AM05 run on TaMoGe2Si2 (C2/m) (remark: doubtful: it includes the strain energy of another functional's geometry) finished: formation enthalpy = -0.40 eV/atom
SCAN run on beta-Zn2P2O7 (C2/m) (remark: doubtful: it includes the strain energy of another functional's geometry) finished: formation enthalpy = -2.25 eV/atom [observed: Zn2P2O7 (C2/c): formation enthalpy -600 kcal/mol (single crystal, 298.15 K)]
DFT-PBEsol run on InGaB2P4 (Amm2) finished: formation enthalpy = -0.06 eV/atom
DFT (LDA) run on monoclinic CaIn₂O₄ (calcium indate) (P2₁/m) (remark: doubtful: it includes the strain energy of another functional's geometry) finished: formation enthalpy = -2.27 eV/atom
r2SCAN+D4 run on monoclinic Cu₂K₆IBr₃ (C2) finished: formation enthalpy = -1.11 eV/atom
optB88-vdW run on rhombohedral AgLaSeTe (R3̄m) (remark: doubtful: it includes the strain energy of another functional's geometry) finished: formation enthalpy = -1.21 eV/atom
MACE-MPA-0+D3(BJ) (machine-learned potential) run on triclinic YPSe₄ (P1̄) finished: formation enthalpy = -0.86 eV/atom
DFT-PBEsol run on Ga2Al5Sb7 (R3m) finished: formation enthalpy = -0.12 eV/atom